First-principles data

MgCo4Sn (F-43m, #216) / PBEsol / net moment: 0.88 μB/atom
ilmenite-type zinc metasilicate (R-3, #148) / r²SCANh / net moment: 0.00 μB/atom